Computed values

crystal  symmetry  method  result
Sc2PtGe  P21/m  r2SCAN, from the optical spectrum  plasma frequency of the Drude term 2.08 eV
Ti2GeSi3  C2221  DFT (r2SCAN)  total magnetic moment per atom 0.00 Bohr magnetons per atom